Calculated properties

formula & system & functional & remark & result \\
\hline
a Ge dangling bond (backed by two Si and one Ge) near the interface of SiO2 on relaxed Si0.75Ge0.25(001) & 1.4 Å into the Si0.75Ge0.25 from interface 1, total charge 0, reaction: Ge• + H2 → Ge-H + H & HISS & one path at one site in one model; the released atom ends up bonded, not free; an end point may not be fully relaxed; the same calculation in HSE06 missed its lab check & activation energy for the reverse reaction, Ea,r 0.92 eV \\
regular O atom near the a-Al2O3/a-InGaZnO4 interface & 1.2 Å into the amorphous Al2O3 from interface 1, total charge +1, reaction: O-H → H on another O, sought towards the channel's middle & hybrid DFT (HSE06) & one path at one site in one model; the products have a lower arrangement; not checked against measurements & activation energy for the reverse reaction, Ea,r 1.04 eV; ΔE_rxn -0.75 eV \\
near-interface O vacancy in Al2O3/GaN(0001) & 1.1 Å into the amorphous Al2O3 from interface 2, the N face, (000-1), of GaN against Al2O3, total charge 0, reaction: among the atoms of the O vacancy + H2, a step that breaks O-Al, Al-O, Al-Al, Al-H and O-H and forms Al-O, Al-H, Al-H, Al-O, Al-H, Al-O and Al-H & hybrid DFT (HSE06) & one path at one site in one model; a more direct path may be much lower; not checked against measurements & activation energy for the reverse reaction, Ea,r 2.33 eV \\
(0001) face of alpha-quartz SiO2 bearing 9.7 fluorine atoms per square nanometer & etch step (*O)SiF3 + HF(g) + HF(g) → *OH + HF(g) + SiF4(g) (HF breaking the last Si-O back bond, with a second HF as the proton's relay; once the site has reacted with 1 HF), supercell cross-section 1.44 nm² & rev-vdW-DF2//r²SCAN+rVV10 & r2SCAN+rVV10 missed its lab check on barriers; a higher saddle may lie on the way; the saddle covers only a later part of the step; the saddle covers only part of the step & reverse activation energy relative to the adsorbed products 1.77 eV \\